Sc substituting for Hf paired with an O vacancy at the 180° domain wall on (010) in polar orthorhombic (Pca2₁) Hf0.5Zr0.5O2 (with the tetragonal pattern reversed and the polar layers in register, which is locally Pbca, cations ordered in planes that alternate along c, charge +1, defect at (0, 0, 0) and (0.25, -0.25, 0.25) of the non-polar parent's cell, 3-fold O site, one defect per 53 Å² of wall) was studied in r2SCAN on r2SCAN+rVV10 geometries (remark: not checked against measurements; uncorrected for its images' field, which can attract the wall), where its domain-wall binding energy of the defect (positive = bound) equals 0.006 eV and its magnitude of the energy change of the defect from one domain to the other equals 0.000 eV.
Within HSE06 on r2SCAN+rVV10 geometries, 180° domain wall on (010) in ferroelectric orthorhombic Pca2_1 Hf0.5Zr0.5O2 with N substituted for O at the wall (with the tetragonal pattern reversed and the polar layers in register, which is locally Pbca, cations ordered in planes that alternate along c, charge -1, defect at (0.25, 0.75, 0.25) of the non-polar parent's cell, 3-fold O site, one defect per 53 Å² of wall) (remark: not checked against measurements; uncorrected for its images' field, which can attract the wall) is found to have a domain-wall binding energy of the defect (positive = bound) of 0.054 eV and a magnitude of the energy change of the defect from one domain to the other of 0.000 eV.
Sc_Al at the 180° (10-10) domain wall in wurtzite AlN (zigzag IDB*, +2% biaxial strain perpendicular to c, q = 0, 93 Å² of wall per defect) was studied in r2SCAN on r2SCAN+rVV10 geometries (remark: not checked against measurements), where its domain-wall binding energy of the defect (positive = bound) equals 0.126 eV and its magnitude of the energy change of the defect from one domain to the other equals 0.000 eV.
Within r2SCAN+rVV10, O_N at the 180° (10-10) domain wall in wurtzite AlN (zigzag IDB*, +2% biaxial strain perpendicular to c, q = +1, 93 Å² of wall per defect) (remark: not checked against measurements; uncorrected for its images' field, which can attract the wall) is found to have a domain-wall binding energy of the defect (positive = bound) of 0.116 eV and a magnitude of the energy change of the defect from one domain to the other of 0.000 eV.
Sn in place of Nb at the 180° domain wall on (11-20) in R3c LiNbO3 (the Y wall, charge -1, defect at (0, 0, 0) of the non-polar parent's rhombohedral cell, one defect per 82 Å² of wall) was studied in LDA on r2SCAN+rVV10 geometries (remark: not checked against measurements; uncorrected for its images' field, which can attract the wall), where its domain-wall binding energy of the defect (positive = bound) equals 0.098 eV and its magnitude of the energy change of the defect from one domain to the other equals 0.003 eV.
Hf replacing a host Zr atom at the head-to-tail 90° domain wall lying in the (011) plane of orthorhombic Hf0.5Zr0.5O2 (Pca2_1, No. 29) (a twin that exchanges b and c, by the operation (a,c,b), cations ordered in planes that alternate along a, charge 0, defect at (0.5, 0.5, 0) of the non-polar parent's cell, one defect per 75 Å² of wall) was studied in PBEsol on r2SCAN+rVV10 geometries (remark: not checked against measurements), where its domain-wall binding energy of the defect (positive = bound) equals -0.003 eV and its magnitude of the energy change of the defect from one domain to the other equals 0.001 eV.
Sc_Al–O_N pair at the 180° (21-30) domain wall in wurtzite AlN (kinked IDB*, kink spacing 2½ cells, migrating by kink motion, charge state +1, defect at fractional coordinates (0.333, 0.667, 0) and (-0.333, 0.333, 0) of the nonpolar parent cell, one defect per 82 Å² of wall) was studied in LDA on r2SCAN+rVV10 geometries (remark: not checked against measurements; uncorrected for its images' field, which can attract the wall), where its domain-wall binding energy of the defect (positive = bound) equals 0.204 eV and its magnitude of the energy change of the defect from one domain to the other equals 0.000 eV.
Within HSE06 on r2SCAN+rVV10 geometries, B_Al at the 180° (21-30) domain wall in wurtzite AlN (IDB*-type domain wall, kink period 2½ cells, stepping by propagation of existing kinks, biaxially strained +2% normal to the polar direction, charge 0, one defect for every 82 Å² of wall) (remark: not checked against measurements) is found to have a domain-wall binding energy of the defect (positive = bound) of 0.149 eV and a magnitude of the energy change of the defect from one domain to the other of 0.000 eV.
N in place of O at the 180° domain wall on (010) in polar orthorhombic (Pca21) ZrO2 (with the tetragonal pattern reversed and the polar layers in register, which is locally Pbca, charge -1, defect at (0.25, 0.75, 0.25) of the non-polar parent's cell, 3-fold O site, one defect per 54 Å² of wall) was studied in r2SCAN on r2SCAN+rVV10 geometries (remark: not checked against measurements; uncorrected for its images' field, which can attract the wall), where its domain-wall binding energy of the defect (positive = bound) equals 0.058 eV and its magnitude of the energy change of the defect from one domain to the other equals 0.000 eV.
Within HSE06 on r2SCAN+rVV10 geometries, 180° domain wall on (010) in ferroelectric orthorhombic Pca2_1 Hf0.5Zr0.5O2 with La substituted for Hf at the wall (with the tetragonal pattern kept and the polar layers in register, cations ordered in planes that alternate along c, at -2% biaxial strain across the polar axis, charge -1, defect at (0, 0, 0) of the non-polar parent's cell, one defect per 53 Å² of wall) (remark: not checked against measurements; the periodic cell distorts the wall's potential step; a lower state, in which the wall leaves or distant rows reverse, isn't counted; uncorrected for its images' field, which can attract the wall) is found to have a domain-wall binding energy of the defect (positive = bound) of 0.423 eV.
Al_Zn at the 180° (10-10) domain wall in wurtzite ZnO (IDB* (zigzag) domain wall, total defect charge q = +1, one per 201 Å² of wall area) was studied in r2SCAN+rVV10 (remark: not checked against measurements; uncorrected for its images' field, which can attract the wall), where its domain-wall binding energy of the defect (positive = bound) equals 0.122 eV and its magnitude of the energy change of the defect from one domain to the other equals 0.002 eV.
Within r2SCAN on r2SCAN+rVV10 geometries, 180° domain wall on (010) in ferroelectric orthorhombic Pca2_1 HfO2 with Sc substituted for Hf at the wall (defect of charge -1 at (0, 0, 0) in paraelectric parent coordinates, one per 53 Å² of wall, tetragonal pattern unreversed, polar layers unshifted) (remark: not checked against measurements; uncorrected for its images' field, which can attract the wall) is found to have a domain-wall binding energy of the defect (positive = bound) of 0.000 eV and a magnitude of the energy change of the defect from one domain to the other of 0.000 eV.
tetragonal BaTiO3 with La replacing Ba at the 180° domain wall on (100) (a and b locked to those of SrTiO3, defect with q = +1 at (0, 0, 0) (non-polar parent cell, fractional), A_wall = 65 Å² per defect) was studied in PBEsol on r2SCAN+rVV10 geometries (remark: not checked against measurements; the defect partly reverses its neighbours; uncorrected for its images' field, which can attract the wall), where its domain-wall binding energy of the defect (positive = bound) equals 0.000 eV and its magnitude of the energy change of the defect from one domain to the other equals 0.000 eV.
a proton bound to O at the 180° domain wall on (100) in polar orthorhombic (Pca21) Hf0.5Zr0.5O2 (with the tetragonal pattern kept and the polar layers in register, cations ordered in planes that alternate along c, charge +1, defect at (0.25, 0.75, 0.25) of the non-polar parent's cell, 3-fold O site, one defect per 51 Å² of wall) was studied in LDA on r2SCAN+rVV10 geometries (remark: not checked against measurements; the fixed cell favours places midway through a step; uncorrected for its images' field, which can attract the wall), where its domain-wall binding energy of the defect (positive = bound) equals 0.074 eV.
Ca_Al at the 180° (11-20) domain wall in wurtzite AlN (armchair IDB, q = -1, 107 Å² of boundary per defect) was studied in PBEsol on r2SCAN+rVV10 geometries (remark: not checked against measurements; uncorrected for its images' field, which can attract the wall), where its domain-wall binding energy of the defect (positive = bound) equals 0.049 eV and its magnitude of the energy change of the defect from one domain to the other equals 0.000 eV.
Within r2SCAN+rVV10, Al in place of Zr paired with a vacancy of O at the 180° domain wall on (010) in polar orthorhombic (Pca21) ZrO2 (with the tetragonal pattern reversed and the polar layers in register, which is locally Pbca, charge +1, defect at (0, 0, 0) and (-0.25, -0.25, 0.25) of the non-polar parent's cell, 3-fold O site, one defect per 54 Å² of wall) (remark: not checked against measurements; uncorrected for its images' field, which can attract the wall) is found to have a domain-wall binding energy of the defect (positive = bound) of 0.038 eV and a magnitude of the energy change of the defect from one domain to the other of 0.001 eV.